compound  symmetry  case  theory  ionization energy [eV]
tetragonal Cs2SnCl2I2  #139  (100) surface, 8.3 Å film  PBEsol+D3  4.73
trigonal LiGaPb2O6  #162  (10-10) surface, 9.3 Å film  HSEsol  7.48
orthorhombic BaAg2Te2  #62  (010) surface, 4.6 Å film  HISS  5.20
tetragonal NbVO5  #129  (100) surface, 16.9 Å film  HSE06  8.44
trigonal UBi2O6  #164  (11-20) surface, 7.7 Å film  HSE06  6.00
tetragonal CaFAt  #129  2D form, 3 layers  r2SCAN+D3(BJ)  6.01
monoclinic In4AlAs3Sb2  #8  (010) surface, 4.4 Å film  r2SCAN  5.32
rhombohedral In2Al3P4Sb  #160  (11-20) surface, 4.1 Å film  r2SCAN  5.83
rhombohedral scandium(III) telluride  #167  (0001) surface, 6.6 Å film  LDA  4.92
ThIrBi  F-43m  (110) surface, 9.6 Å film  r2SCAN  3.54
tetragonal MgBeZn2O4  #121  (100) surface, 11.0 Å film  PBEsol  6.25
potassium cuprate(III)  -  film, in (100) orientation,, about 9 Å thick, with Rb for the outermost K  PBEsol  3.36
tetragonal MgAg2GeTe4  #121  (100) surface, 9.5 Å film  WC  5.08
rhombohedral bismuth sulfide  #167  (0001) surface, 12.4 Å film  HSE12  5.34
rhombohedral BiAsSe3  #160  2D form, 1 layer  r2SCAN  5.93
SrCaHgP2  Cmc21  (110) surface, 12.3 Å film  sX-LDA  3.41
monoclinic AuAsO3  #12  (100) surface, 7.3 Å film  HISS+SOC  6.64
orthorhombic TiSi2C3  #44  (100) surface, 9.4 Å film  r2SCAN  4.79
monoclinic KGaSe2  #15  (001) surface, 21.4 Å film  PBEsol  5.33
wolframite indium niobate  -  (001) surface, 7.7 Å film  r2SCAN  6.83
tetragonal Sr2ZnO2I2  #139  2D form, 1 layer  EV93  4.73
TeSe2  -  P substituting for Se in a sheet, 1 in 24  HISS  6.12
Si2CGe  Fmm2  (110) surface, 13.0 Å film  HSE06  5.01
orthorhombic BaCaSi  #62  (010) surface, 12.5 Å film  PBEsol  2.81